{"compound": "Mo on GaN(0001)", "method": "r2SCAN", "areal energy density of the interface [J/m²]": 1.56}
{"compound": "FeCo (110) [Pm-3m] covered by CaZrO3 (100) [Pnma]", "method": "r2SCAN+rVV10", "remark": "an idealized interface; this method failed its lab check", "frozen-ion inverse interfacial capacitance [m²/F]": -2.2, "additional equivalent oxide thickness (EOT) with clamped ions [Å]": -0.8}
{"compound": "MgH2 (100) [P4_2/mnm] covered by ScAl3 (100) [Pm-3m]", "method": "r2SCAN+rVV10", "minimum interfacial distance [Å]": 1.83, "interface dipole potential step ΔV [eV]": -0.12}
{"compound": "Au(001)/GaAs(001) contact with an interfacial H interstitial", "system": "1.56×10¹⁴ per cm²", "method": "HSE06", "remark": "a coarse k-mesh; a lone dopant may differ; an idealized interface; the same calculation in r2SCAN failed its lab check on Si and Ge", "n-type SBH modulation by the interfacial dopant, relative to the undoped contact [eV]": -0.07}
{"compound": "BaO (100) [Fm-3m] covered by ScVO4 (101) [I4_1/amd]", "method": "r2SCAN+rVV10", "work of separation (WoS) [J/m²]": 1.10, "minimum interfacial distance [Å]": 1.94, "interface dipole potential step ΔV [eV]": 0.61}
{"compound": "InP (100) [F-43m] covered by PdSe (001) [P4_2/mbc]", "method": "r2SCAN+rVV10", "work of separation (WoS) [J/m²]": 1.31, "minimum interfacial distance [Å]": 2.25, "interface dipole potential step ΔV [eV]": 0.78}
{"compound": "Pnma PtGe(001) on F-43m AlAs(100)", "method": "r2SCAN+rVV10", "remark": "this method failed a lab check: work of separation", "work of separation (WoS) [J/m²]": 1.75}
{"compound": "a-Al2O3–Nb3Al interface", "method": "r2SCAN with HSE06 band edges", "remark": "a learned potential made the glass; doubtful", "Schottky barrier Φ_p [eV]": 4.451}
{"compound": "P4/mmm MnGa(001) on P-4m2 InGaP2(001) [zincblende (100)]", "method": "r2SCAN+rVV10", "minimum interfacial distance [Å]": 2.38}
{"compound": "interface of AlAs1−xPx (x = 0.0625) with GaAs, (001) orientation, at the in-plane lattice constant of GaAs", "method": "HSE06 with spin–orbit coupling", "conduction band discontinuity ΔE_c (positive if higher in GaAs) [eV]": -0.067, "valence band discontinuity ΔE_v (positive if higher in AlAs0.9375P0.0625) [eV]": -0.615, "theoretical energy gap of AlAs0.9375P0.0625 [eV]": 1.987, "theoretical energy gap of GaAs [eV]": 1.304}
{"compound": "AuCu3 on AlGaN2(10-10)", "method": "r2SCAN", "areal energy density of the interface [J/m²]": 1.94}
{"compound": "BeTe (100) [F-43m] with a ZnSnP2 (100) [I-42d] overlayer, lattice match 2", "method": "r2SCAN+rVV10 with dielectric-dependent hybrid r2SCAN band edges", "remark": "not checked against measurements", "valence band discontinuity ΔE_v (positive if higher in ZnSnP2) [eV]": 0.42, "conduction band discontinuity ΔE_c (positive if higher in ZnSnP2) [eV]": -0.52}